Calculated properties

When Cl diffusion along the Σ3 (112)[1-10] symmetric tilt grain boundary in bcc W is calculated with GGA-PBEsol (remark: the same calculation in r2SCAN missed its lab check), the diffusion barrier of the Cl_WV_W pair along [11-1] is 2.50 eV.